Calculated properties

With rVV10, we obtain for C₂₆H₈Br₂F₁₄N₂O₄ (space group P1̄, #2) (at 2 GPa) (remark: doubtful) a harmonic average of the effective mass of holes over crystal directions of 4.807 m_e.
With DFT (PBEsol), we obtain for BeHg3S4 (space group P-43m) a harmonic average of the effective mass of holes over crystal directions of 0.876 m_e and a median ħω of optical transitions of 3.920 eV.
Calculations on BaS₆ (space group C2/c, #15) with r2SCAN meta-GGA yield a harmonic average of the effective mass of holes over crystal directions of 0.793 m_e.
Calculations on ordered Hg₀.₁₂₅Mg₀.₈₇₅S₀.₇₅Se₀.₂₅ (space group P3m1, #156) with r2SCAN-L yield a harmonic average of the effective mass of holes over crystal directions of 0.605 m_e.
With HLE17, we obtain for CsGaTe2 (space group Ama2) (+0.75% shear strain between [100] and [001]) (remark: doubtful) a harmonic average of the effective mass of holes over crystal directions of 1.321 m_e.
With HLE17, we obtain for RbAlPH (space group P63mc) a harmonic average of the effective mass of holes over crystal directions of 0.543 m_e.
Calculations on In₃Al₃P₂As₄ (space group P3m1, #156) (+1.5% biaxial strain in the (0001) plane) with r2SCAN meta-GGA yield a harmonic average of the effective mass of holes over crystal directions of 0.205 m_e, an E_strained − E_unstrained of 4.979 meV atom⁻¹ and a mean in-plane normal stress in the tension-positive convention of 2.127 GPa.
With DFT-LDA, we obtain for AgGaSe₂ (silver gallium diselenide) (space group Ibam, #72) a harmonic average of the effective mass of holes over crystal directions of 0.710 m_e.
With r2SCAN meta-GGA, we obtain for ordered In₀.₆Al₀.₄P₀.₆As₀.₄ (space group Cm, #8) a harmonic average of the effective mass of holes over crystal directions of 0.238 m_e and a median ħω of optical transitions of 4.556 eV.
With DFT (PBEsol), we obtain for Li2Ga2SiS6 (space group Cc) a harmonic average of the effective mass of holes over crystal directions of 1.005 m_e.
With TASK, we obtain for C4O2Te4 (space group P21/c) a harmonic average of the effective mass of holes over crystal directions of 1.550 m_e.
Calculations on ZrSe₂O₆ (space group P3̄m1, #164) (+1.5% biaxial strain in the (0001) plane) with rev-vdW-DF2 yield a harmonic average of the effective mass of holes over crystal directions of 2.173 m_e, an E_strained − E_unstrained of 3.690 meV atom⁻¹ and a mean in-plane normal stress in the tension-positive convention of 2.553 GPa.